Calculated properties

| Crystal | Space group | System | Theory | Median heat-carrier MFP [nm] | Median group velocity vg of the heat carriers [km/s] | Median relaxation time of heat-carrying phonons [ps] |
|---|---|---|---|---|---|---|
| CrSbSe | #198 | absolute temperature 600 K | r2SCAN | 62 | 2.4 | 22 |
| sodium orthogermanate | #2 | absolute temperature 300 K | r2SCAN | 18 | 3.0 | 5.6 |
| half-Heusler BiRhZr | - | absolute temperature 600 K | r2SCAN | 41 | 2.3 | 16 |
| SnCuLa3S7 | #173 | absolute temperature 300 K | r2SCAN | 47 | 2.3 | 20 |
| V2MnO5 | #63 | absolute temperature 300 K | r2SCAN+U | 58 | 3.7 | 12 |
| IrPtAgO6 | #163 | absolute temperature 600 K | r2SCAN | 16 | 2.3 | 6.6 |
| CuAlSeS | Cc | at 600 K | r2SCAN | 71 | 2.6 | 24 |
| SrMgGe | P4/nmm | at 600 K | r2SCAN | 9.1 | 2.3 | 4.0 |